DFT results

PdSiSe [P2₁3, no. 198] by r²SCAN+rVV10 → lowest optical vibration 116 cm⁻¹, highest vibration at Γ, with the longitudinal shift 372 cm⁻¹
MgNbC₂O₅ [P1̄, no. 2] by r²SCAN+rVV10 → lowest optical vibration 91 cm⁻¹, highest vibration at Γ, with the longitudinal shift 1839 cm⁻¹, total width of the hyperbolic ranges 697 cm⁻¹, lowest polar vibration 91 cm⁻¹